Calculated properties

crystal; space group; case; measured; functional; remark; result
Rh2CdPbGe2 (rhodium cadmium lead germanide); Cm, No. 8; -; -; SevenNet-0 (machine-learned potential); -; K0 98 GPa
Nb3Mo4 intermetallic; C2/m, No. 12; (110) surface plane, 13.1 Å thin film; -; GGA-PBEsol; -; workfunction 4.36 eV
CaPdPb intermetallic; P-62m, No. 189; neutral Ca-on-Pd antisite (next to 6 Ca and 3 Pb), 27-atom supercell, elemental reference states; -; GGA-PBEsol; -; formation energy 1.79 eV
rock-salt InN; Fm-3m; (001) surface, 7.0 Å film; -; PET-MAD-S 1.6 (machine-learned potential); -; γ_surf 0.94 J/m^2
FeSb2 (iron antimonide); -; (010)-cut slab, thickness ≈ 13 Å; -; GGA-PBE; -; magnetization M 0.41 Bohr magnetons per atom
SbNbN2Cl2; R3m, No. 160; atomically thin sheet, number of layers: 2; -; PBE+D3(BJ); doubtful; workfunction 6.18 eV
1T-TiSe2; P-3m1; sheet, 4 layers; -; PBE+D3(BJ); -; cleavage energy 0.61 J/m^2
CoNiSi4 (cobalt nickel silicide); P4/mmm, No. 123; (101) surface plane, 6.2 Å thin film; -; DFT-LDA; -; γ_surf 1.60 J/m^2
SiGeO4; I4_1md, No. 109; -; -; SevenNet-0 (machine-learned potential); -; formation enthalpy -2.12 eV per atom
cinnabar-type CdTe; P3221; (10-10) surface, 13.3 Å film; CdTe (F-43m): ionisation energy = 5.78 eV; GGA-PBEsol; -; valence band maximum below the vacuum level 4.38 eV
CdO (cadmium oxide); Imm2, No. 44; neutral missing O atom, biaxially strained by -1% in the (110) plane, supercell of 32 atoms, oxygen-rich; -; MACE-MPA-0 (machine-learned potential); -; formation energy 2.49 eV
Cs2TaCl6 (cesium tantalum chloride); Fm-3m, No. 225; substitutional Nb on the Ta site, 1-in-4 replacement; -; r2SCAN meta-GGA; -; "cell length a 10.36 Å; average nearest-neighbor distance at the 6-coordinate dopant site 2.443 Å; ΔV/V (per-atom volumes) 0.102 %"
Si5PC2; P1, No. 1; middle pair; -; AM05; doubtful: it includes the strain energy of another functional's geometry; E(pair) − E(isolated defects) -0.180 eV
ferroelectric orthorhombic HfO2; -; -; HfO2 (phase not stated): band gap = 5.8 eV (approximate); DFT-LDA; -; calculated electronic band gap 4.10 eV
Hf2TiNiSi4 (hafnium titanium nickel silicide); Pm, No. 6; -; -; GGA-PBEsol; -; formation enthalpy -0.62 eV per atom
B1 MgSe; -; (001) surface plane, 13.6 Å thin film; -; PW91; -; E_vac − E_CBM 3.36 eV